Q: What does r²SCAN+rVV10 give for the ligand transfer F* + BCl3 → Cl* + BFCl2, which hands Cl to a top La atom (originally bonded to 9 F) on LaF₃(0001) facet (1.33 nm² cell)?
A: The Bader charge of the reacting La at the TS is 2.37 e, the Bader charge of the reacting F at the TS is -0.86 e, the Bader charge of the reacting B at the TS is 2.19 e and the Bader charge of the reacting Cl at the TS is -0.69 e.